Simulation summary

gas-phase dissociative ionization e⁻ + BH2(SMe) → BH2 + SMe⁺ (rearranged) + 2 e⁻ / CCSD(T)//ωB97X-D3(BJ) (remark: not checked against measurements) / 0 K thermochemical threshold energy: 12.63 eV
antipolar orthorhombic HfO2 (Pbca) with 3.12% N substitution on the anion sublattice and 1.56% compensating vacancies on the O sublattice, clamped to the polar phase's (111) plane at -2% biaxial strain, in its own lowest orientation, Hf32O61N2 cell / HSE06 on r2SCAN+rVV10 geometries (remark: not checked against measurements) / calculated VBM–CBM gap (counting any defect levels): 4.60 eV
β-Si3N4(0001) functionalized with NH2 at 6.0/nm² and NH at 6.0/nm², band of the Mo-N stretch of N bonded to two C and Mo (mixed with the skeletal bend at C bonded to three C and N; the lower in wavenumber of 2 such; one mode per cell) at the reacting site after the step N-H* + Mo(NtBu)2(NMe2)2 → N-Mo(NtBu)2(NMe2)* + HNMe2, 1.5 nm² cell / rev-vdW-DF2 (remark: the product may have lower forms) / avg. bond length (stretching bonds): 1.976 Å
single Mg adatom at a B-type step on Mg(0001) / transition-state theory on r2SCAN+rVV10 (remark: this method missed its lab check on barriers) / per-path rate constant for hopping along the foot of the step at 25 °C: 8e+09 s⁻¹ / per-path rate constant for hopping along the foot of the step at 100 °C: 2.5e+10 s⁻¹ / per-path rate constant for hopping along the foot of the step at 250 °C: 9.5e+10 s⁻¹